Ta2TiO6 (tantalum titanium oxide) (space group #8) by PBEsol+DMFT → largest long-lived d-shell local moment in the paramagnetic state 0.155 μ_B, largest instantaneous d-shell moment m_inst 1.273 μ_B
Y-Au-Zn-Hg compound Y2Au2ZnHg2 (space group #2), ordered, space group P-1, 75% unlike pairs by HSE06 (remark: doubtful: it includes the strain energy of another functional's geometry) → formation enthalpy -0.60 eV atom⁻¹
Ti4CoCu (space group P4/mmm), -0.5% biaxial strain in the (110) plane by EAM (force field) (remark: doubtful: it relaxed to a cell whose proportions differ from the given one's by over 8%) → average volume per atom 15.5 Å³ per atom
Y2CuZn4Ga3 (space group P-4m2) by PBEsol → formation enthalpy -0.43 eV atom⁻¹